CdZnSeTe in P3m1, No. 156, (11-20) surface, film thickness 8.7 Å
functional: PBE+D3(BJ)
VBM depth below vacuum: 5.28 eV

hafnium oxide in P42/nmc, No. 137, (100) surface, film thickness 7.1 Å
functional: r2SCAN
VBM depth below vacuum: 6.06 eV

Cu2InAlO4 in P-3m1, (11-20) surface, 7.8 Å film
functional: PBE+U+D3(BJ)
VBM depth below vacuum: 4.77 eV

In2Ga2Te2SeS, isolated sheet
functional: HSE06
VBM depth below vacuum: 6.05 eV

germanium telluride, (11-20)-cut slab, ca. 8 Å thick, outermost germanium exchanged for cadmium
functional: r²SCAN+rVV10
VBM depth below vacuum: 5.04 eV

Sn2GeSeTe2 in P3m1, No. 156, (11-20) surface, film thickness 6.4 Å
functional: r2SCAN
VBM depth below vacuum: 4.87 eV

ordered Sn0.5Si0.25Ge0.25 in Imm2, No. 44, (110) surface, d_slab = 12.4 Å, hydrogen termination
functional: PBE
VBM depth below vacuum: 4.65 eV

Sn2PtS4Se2, P substituting for Se in a sheet, 1 in 6
functional: HSE06
VBM depth below vacuum: 6.57 eV